Relaxed structures from a DFT study of the reaction SiH3CH3* → SiH2CH3* + H* on Si-terminated Mo3Si(110) precovered with 7.4 CH3 per nm²

They can include metastable forms and reference structures, such as a clean host or a free molecule. Learned potentials proposed many of the starting structures, and made any amorphous part.

A slab (C10H30Mo48Si24), relaxed in rev-vdW-DF2 with the first 32 atoms held:
112
Lattice="11.9807 0 0 -3.9936 11.2955 0 0 0 22.5" pbc="T T F"
Si 5.99 0 6
Si 9.984 1.412 6
Si 1.997 2.824 6
Si 5.99 4.236 6
Si -1.997 5.648 6
Si 1.997 7.06 6
Si 5.99 8.472 6
Si -1.997 9.884 6
Mo 0.499 0.706 6.865
Mo 3.494 0.706 6.865
Mo -0.499 3.53 6.865
Mo 8.486 3.53 6.865
Mo 4.493 6.354 6.865
Mo 7.488 6.354 6.865
Mo 0.499 9.178 6.865
Mo 3.494 9.178 6.865
Mo 7.987 0.706 7.729
Mo 5.99 2.118 7.729
Mo 3.994 3.53 7.729
Mo 1.997 4.942 7.729
Mo 0 6.354 7.729
Mo -1.997 7.766 7.729
Mo 7.987 9.178 7.729
Mo 5.99 10.589 7.729
Mo 1.498 2.118 8.594
Mo 10.483 2.118 8.594
Mo 6.489 4.942 8.594
Mo 9.485 4.942 8.594
Mo 2.496 7.766 8.594
Mo 5.491 7.766 8.594
Mo -1.498 10.589 8.594
Mo 1.498 10.589 8.594
Si 3.979 1.416 9.434
Si 7.986 2.819 9.43
Si 0.01 4.233 9.425
Si 3.985 5.637 9.422
Si 7.974 7.08 9.426
Si -0.007 8.493 9.422
Si 4.014 9.867 9.449
Si -3.98 11.279 9.411
Mo 9.47 0.634 10.331
Mo 6.536 0.744 10.315
Mo 5.441 3.495 10.329
Mo 1.459 6.289 10.339
Mo -1.476 6.458 10.278
Mo 2.543 3.602 10.378
Mo -2.586 9.105 10.419
Mo 6.56 9.238 10.388
Mo 1.988 0.684 11.121
Mo -0.01 2.102 11.122
Mo 9.992 3.538 11.084
Mo 7.994 4.957 11.111
Mo 3.957 7.732 11.105
Mo 1.993 9.176 11.118
Mo 0.015 10.579 11.109
Mo 5.985 6.338 11.157
Mo 4.48 2.028 11.967
Mo 7.532 2.177 11.954
Mo 0.432 4.842 11.987
Mo -0.449 7.803 11.997
Mo 4.404 10.557 12.013
Mo 3.622 5.114 12.181
Mo 8.332 7.514 12.236
Mo 7.586 10.82 12.165
Si -1.904 5.667 12.637
Si 5.949 8.452 12.721
Si 6.015 0.031 12.843
Si 9.944 1.466 12.82
Si 1.993 2.773 12.761
Si 6.015 4.18 12.832
Si 1.972 7.061 12.819
Si -1.943 9.915 12.78
H 4.44 9.796 14.313
C 3.598 5.093 14.409
C 5.097 8.891 14.374
C 7.477 10.833 14.37
C 8.323 7.424 14.454
C 9.901 2.166 14.612
C 2.009 2.474 14.648
H 9.501 3.188 14.576
H 4.436 8.053 14.627
C -1.446 9.822 14.624
H 0.193 0.333 14.659
H 7.664 4.113 14.729
C 6.57 4.2 14.669
H 4.198 5.981 14.679
H 7.9 6.426 14.651
C 1.651 7.519 14.658
H 1.083 8.457 14.698
C 5.824 0.044 14.757
H 1.524 1.509 14.842
H -0.89 8.899 14.847
H 7.844 9.896 14.797
H -0.786 10.677 14.82
H 6.52 11.064 14.849
H 4.081 4.227 14.872
H 2.61 5.201 14.87
H 9.318 7.453 14.919
H 10.922 2.213 15.021
H 3.037 2.427 15.038
H 7.689 8.149 14.98
H 4.96 0.656 15.063
H 1.055 6.732 15.144
H 6.728 0.508 15.183
H 1.473 3.264 15.195
H 6.128 3.347 15.207
H 6.265 5.126 15.177
H 2.575 7.66 15.237
H 5.804 9.077 15.191
H 1.715 10.336 15.189
H 9.277 1.562 15.287
H -2.305 9.864 15.305
